1. zinc diselenide (ZnSe2) (P63/mmc): PBEsol (remark: doubtful: it includes the strain energy of another functional's geometry) total energy with respect to the pyrite-type structure 286.3 meV atom⁻¹